## YIn2Ga9N12 in No. 1
LDA results
remark: doubtful: it includes the strain energy of another functional's geometry
energy of mixing from InGa3N4 and YGa3N4 in the Pm structure: 0.704 meV/atom